Calculated properties

[r2SCAN meta-GGA] Sr3SiO5 (#140), (100) surface, top layer Sr, then 2 O (remark: The ionisation energy lies outside the usual range, so it may be wrong): mean in-plane tensile surface stress = 0.3 N/m
[r2SCAN+U] FeV3O8 (Cm), (010) surface, ending in FeV3O8 over FeV3O8, from the bulk band edges: valence band maximum below the vacuum level = 5.64 eV
[DD-RSH-CAM] C (#227), Pd_C center: emission bandwidth at room temperature for electron capture by a center of charge +1 = 0.38 eV
[r2SCAN meta-GGA] AgPtF6 (#2): heat of formation = -1.48 eV/atom
[r2SCAN+rVV10 with HSE06 band edges] Zn3TeSe2 (Cc), interstitial H: transition level (−/+) above Ev = 1.25 eV, transition level (−/+) below Ec = 1.02 eV
[r2SCAN+rVV10 with HSE06 band edges] GeAsSe (#12), N_Se center, at the chemical potential limit most favorable to the defect: midgap formation energy = 2.88 eV
[HSE06 hybrid DFT] Ba2V0.75Fe0.25O4 (#14), disordered solid solution: calculated Eg = 2.08 eV
[r2SCAN meta-GGA] GeSn (63.3% Sn) (#227), disordered solid solution: mixing energy = 49.4 meV per atom, interaction parameter of mixing Ω_mix = 0.213 eV per shared site, crystallographic density Dx = 5.55 g/cm³, excess volume relative to Vegard's law = 0.3 %